{"formula": "gaseous tetrakis(dimethylamido)titanium (Ti(NMe2)4)", "case": "Ti atom (bonded to 4 N), isolated molecule", "xc": "r2SCAN on r2SCAN+rVV10 geometries", "Bader charge on Ti in the ground state [e]": 2.03, "Bader charge of Ti with the core hole (hole charge included) [e]": 1.75}
{"formula": "zinc-blende SiGe", "case": "V_Ge–V_Si pair, an ordered alloy, charge -3, spin 1/2, about C1 symmetry", "xc": "PBEsol on HSE06 geometries", "remark": "sensitive to the k-mesh", "total spin-up minus spin-down population of the Ge atoms [electrons]": 0.55, "total spin-up minus spin-down population of the Si atoms [electrons]": 0.45}
{"formula": "V_O defect in amorphous InGaZnO4 with a low density of 5.24 g/cm³", "case": "168-atom sample no. 4, Fermi level at the conduction band minimum, against ½O2", "xc": "HISS", "remark": "a learned potential made the glass; not checked against measurements", "formation energy of the most stable site plus percolation barrier for migration, charge +2 [eV]": 5.19}
{"formula": "α-AlF3(01-12) with a single AlF3 ad-unit", "case": "reaction Al(NMe2)2* + F* → AlF(NMe2)2(g) at the added Al atom (originally bonded to 5 F), 1.92 nm² cell", "xc": "RPBE//r2SCAN+rVV10", "remark": "not checked against measurements", "energy required for desorption of the etch product [eV]": 1.51}
{"formula": "wurtzite GaN with Ca on 8.33% of the cation sites and Zr on 8.33% of the cation sites", "case": "(0001) film at -2% biaxial strain, one quasi-random Ga40Ca4Zr4N48 cell", "xc": "PBEsol", "remark": "not checked against measurements", "κ⊥ (static, perpendicular to c, fixed strain)": 10.79, "static dielectric constant along c at fixed strain": 12.94}
{"formula": "gas-phase dissociative ionization e⁻ + AsH2(vinyl) → AsH(vinyl) + H⁺ + 2 e⁻", "xc": "B2GP-PLYP-D3(BJ)//ωB97X-D3(BJ)", "remark": "not checked against measurements", "reaction threshold energy from thermochemistry at 0 K [eV]": 16.47}
{"formula": "zinc blende Al0.67Sc0.33N with Ti on 2.08% of the cation sites and C on 2.08% of the anion sites", "case": "stress-free, one quasi-random Al31Sc16TiCN47 cell", "xc": "LDA", "remark": "not checked against measurements", "energy difference from the wurtzite phase, E − E_wurtzite [meV per formula unit]": 109.2}
{"formula": "gas-phase reaction Ga(iPr)3 → Ga(iPr)2 + iPr", "xc": "a collision-limit estimate on ωB97M(2)//PBE0-D3(BJ)", "remark": "not checked against measurements", "log10(k∞,max/s⁻¹) at 200 °C": -10.0, "log10(k∞,max/s⁻¹) at 300 °C": -4.7, "log10(k∞,max/s⁻¹) at 400 °C": -0.9}